Calculated properties

formula, system, theory, remark, result
tetragonal ZrO2 (P42/nmc), "clamped to the polar phase's (101) plane at -3% biaxial strain, in its own lowest orientation", r2SCAN+rVV10, -, effective coordination number around Zr 6.6; average first-shell bond length of Zr 2.133 Å; effective coordination number around O 3.3; average first-shell bond length of O 2.133 Å
CaZrO3 with the perovskite structure, "(111) film at -2% biaxial strain, space group P21/c", r2SCAN+rVV10, not checked against measurements, effective number of nearest neighbors around Zr 6; largest deviation of Zr from its ideal lattice site 0.00 Å; largest deviation of O from its ideal lattice site 0.67 Å
a (110) superlattice of rutile TiO2 and ZrO2, "3 and 1 cation planes in turn, stress-free, space group Pm", r2SCAN+rVV10, not checked against measurements; the rutile cell can't hold a distortion that may lower it; functionals give different space groups, effective number of nearest neighbors around Zr 5.9; largest deviation of Zr from its ideal lattice site 0.01 Å; largest deviation of O from its ideal lattice site 0.13 Å
PbZrO3 with the perovskite structure, "stress-free, space group R3c", r2SCAN+rVV10, not checked against measurements, effective number of nearest neighbors around Zr 5.8; largest deviation of Zr from its ideal lattice site 0.22 Å; largest deviation of O from its ideal lattice site 0.29 Å
"zinc- and zirconium-codoped wurtzite Al0.75Sc0.25N, with 2.08% and 2.08% of cation sites occupied, respectively", "stress-free, one quasi-random Al34Sc12ZrZnN48 cell", r2SCAN+rVV10, -, effective coordination number around Zr 4.0; average first-shell bond length of Zr 2.072 Å; effective coordination number around N 3.8; average first-shell bond length of N 1.935 Å
rutile-based superlattice of TiO2 and ZrO2 layered parallel to the (001) plane, "5 and 1 cation planes in turn, stress-free, space group Cmcm", r2SCAN+rVV10, not checked against measurements; the rutile cell can't hold a distortion that may lower it, effective number of nearest neighbors around Zr 6; largest deviation of Zr from its ideal lattice site 0.00 Å; largest deviation of O from its ideal lattice site 0.12 Å
Zr-doped zinc-blende GaN (12.5% of cation sites) with 4.17% compensating cation vacancies, "stress-free, one quasi-random Ga40Zr6N48 cell", r2SCAN+rVV10, -, effective coordination number around Zr 3.9; average first-shell bond length of Zr 2.082 Å; effective coordination number around Ga 4.0; average first-shell bond length of Ga 1.948 Å; effective coordination number around N 3.7; average first-shell bond length of N 1.959 Å
anatase cell of 8 TiO2 units with 1 of its titanium atoms replaced by zirconium, "(101) film at +2% biaxial strain, space group P1", r2SCAN+rVV10, not checked against measurements, effective number of nearest neighbors around Zr 5.9; largest deviation of Zr from its ideal lattice site 0.05 Å; largest deviation of O from its ideal lattice site 0.16 Å
Ca3Zr2O7 (Ruddlesden-Popper), "(001) film at -2% biaxial strain, space group Cmc21", r2SCAN+rVV10, not checked against measurements, effective number of nearest neighbors around Zr 6; largest deviation of Zr from its ideal lattice site 0.12 Å; largest deviation of O from its ideal lattice site 0.71 Å
anatase cell of 8 TiO2 units with 6 of its titanium atoms replaced by zirconium, "one quasi-random cell, stress-free, space group P-1", r2SCAN+rVV10, not checked against measurements, effective number of nearest neighbors around Zr 5.9; largest deviation of Zr from its ideal lattice site 0.10 Å; largest deviation of O from its ideal lattice site 0.21 Å
O-deficient t-ZrO2 (P42/nmc) with 1.56% of O sites vacant and uncompensated, "clamped to the polar phase's (111) plane at 0% biaxial strain, in its own lowest orientation, Zr32O63 cell", r2SCAN+rVV10, -, effective coordination number around Zr 6.5; average first-shell bond length of Zr 2.154 Å; effective coordination number around O 3.3; average first-shell bond length of O 2.154 Å
rutile TiO2 with 1 Ti replaced by Zr in a supercell of 8 formula units, "(110) film clamped to the lattice of RuO2, space group P1", r2SCAN+rVV10, not checked against measurements; functionals give different space groups; for one orientation of the dopants, effective number of nearest neighbors around Zr 5.7; largest deviation of Zr from its ideal lattice site 0.21 Å; largest deviation of O from its ideal lattice site 0.18 Å
"monoclinic (P21/c) HfO2 with Zr on 75% of the cation sites, with the dopants filling adjacent cation planes in turn, normal to the polar phase's a axis", "stress-free, Zr24Hf8O64 cell", r2SCAN+rVV10, -, effective coordination number around Zr 6.7; average first-shell bond length of Zr 2.141 Å; effective coordination number around Hf 6.7; average first-shell bond length of Hf 2.130 Å; effective coordination number around O 3.4; average first-shell bond length of O 2.139 Å
P21/c monoclinic phase of HfO2 with Zr dopants occupying 25% of cation sites, "stress-free, one quasi-random Hf24Zr8O64 cell", r2SCAN+rVV10, -, effective coordination number around Zr 6.7; average first-shell bond length of Zr 2.138 Å; effective coordination number around Hf 6.7; average first-shell bond length of Hf 2.127 Å; effective coordination number around O 3.4; average first-shell bond length of O 2.131 Å
anatase TiO2 with 1 Zr for Ti in 16 formula units, "stress-free, space group P-4m2", r2SCAN+rVV10, not checked against measurements, effective number of nearest neighbors around Zr 5.9; largest deviation of Zr from its ideal lattice site 0.00 Å; largest deviation of O from its ideal lattice site 0.12 Å
"o-ZrO2 (Pca2₁, polar) with 3.12% of O sites vacant and uncompensated", "(111) film at +2% biaxial strain, Zr32O62 cell", r2SCAN+rVV10, -, effective coordination number around Zr 6.4; average first-shell bond length of Zr 2.152 Å; effective coordination number around O 3.4; average first-shell bond length of O 2.152 Å
Zr-substituted perovskite SrTiO3 (2 Zr on Ti sites per 8 formula units), "one quasi-random cell, stress-free, space group Cc", r2SCAN+rVV10, not checked against measurements, effective number of nearest neighbors around Zr 6; largest deviation of Zr from its ideal lattice site 0.03 Å; average bond length d_av of Ti 1.949 Å; d_min of Ti bonds 1.843 Å; effective number of nearest neighbors around Ti 5.6; largest deviation of Ti from its ideal lattice site 0.15 Å
perovskite SrTiO3 with 1 Zr for Ti in 4 formula units, "(111) film at +2% biaxial strain, space group P1", r2SCAN+rVV10, not checked against measurements; for one orientation of the dopants, effective number of nearest neighbors around Zr 6; largest deviation of Zr from its ideal lattice site 0.05 Å; average bond length d_av of Ti 1.949 Å; d_min of Ti bonds 1.847 Å; effective number of nearest neighbors around Ti 5.4; largest deviation of Ti from its ideal lattice site 0.18 Å
Zr-substituted perovskite SrTiO3 (1 Zr on Ti sites per 4 formula units), "(110) film clamped to the lattice of SrRuO3, space group P1", r2SCAN+rVV10, not checked against measurements; for one orientation of the dopants, effective number of nearest neighbors around Zr 6; largest deviation of Zr from its ideal lattice site 0.03 Å; average bond length d_av of Ti 1.945 Å; d_min of Ti bonds 1.881 Å; effective number of nearest neighbors around Ti 5.8; largest deviation of Ti from its ideal lattice site 0.11 Å
Ruddlesden-Popper Sr3Zr2O7, "(001) film at -2% biaxial strain, space group Cmc21", r2SCAN+rVV10, not checked against measurements, effective number of nearest neighbors around Zr 6; largest deviation of Zr from its ideal lattice site 0.06 Å; largest deviation of O from its ideal lattice site 0.50 Å
rutile TiO2 with 1 Zr for Ti in 8 formula units, "(110) film clamped to the lattice of MoO2, space group Cm", r2SCAN+rVV10, not checked against measurements; for one orientation of the dopants, effective number of nearest neighbors around Zr 5.8; largest deviation of Zr from its ideal lattice site 0.11 Å; largest deviation of O from its ideal lattice site 0.14 Å
a (110) superlattice of rutile TiO2 and ZrO2, "2 and 1 cation planes in turn, stress-free, space group P-1", r2SCAN+rVV10, not checked against measurements; the rutile cell can't hold a distortion that may lower it, effective number of nearest neighbors around Zr 6; largest deviation of Zr from its ideal lattice site 0.00 Å; largest deviation of O from its ideal lattice site 0.12 Å
Zr-substituted perovskite CaTiO3 (6 Zr on Ti sites per 8 formula units), "one quasi-random cell, stress-free, space group P21", r2SCAN+rVV10, not checked against measurements, effective number of nearest neighbors around Zr 6; largest deviation of Zr from its ideal lattice site 0.03 Å; average bond length d_av of Ti 1.954 Å; d_min of Ti bonds 1.836 Å; effective number of nearest neighbors around Ti 5.3; largest deviation of Ti from its ideal lattice site 0.13 Å
BaZrO3 with the perovskite structure, "(110) film at -2% biaxial strain, space group Imma", r2SCAN+rVV10, not checked against measurements, effective number of nearest neighbors around Zr 6; largest deviation of Zr from its ideal lattice site 0.00 Å; largest deviation of O from its ideal lattice site 0.21 Å
"monoclinic P21/c-phase HfO2 containing Zr on 50% of the cation sites, with the dopants filling one cation plane and then the adjacent one, normal to the polar phase's c axis", "stress-free, Hf16Zr16O64 cell", r2SCAN+rVV10, -, effective coordination number around Zr 6.7; average first-shell bond length of Zr 2.140 Å; effective coordination number around Hf 6.7; average first-shell bond length of Hf 2.128 Å; effective coordination number around O 3.4; average first-shell bond length of O 2.135 Å